First-principles data

β-Si3N4(0001) with 6.0 NH2 and 6.0 NH per nm², surface N atom (bonded to 2 Si, and to Hf of the adsorbate; 1.4 Å below the adsorbate-free surface's top heavy atom) beside the adsorbed product of the step N-HfCl(NH2)2* + NH3 → N-Hf(NH2)3* + HCl (earlier: HfCl4 binds at N-H and loses Cl as HCl, then NH3 replaces the grafted group's Cl with NH2, releasing HCl (twice)), coverage 0.67 per nm²; r2SCAN+rVV10 (remark: the product may have lower forms); shortest N–Si bond: 1.69 angstrom; longest N–Si bond length: 1.70 angstrom; d(N–Hf_ads): 2.19 angstrom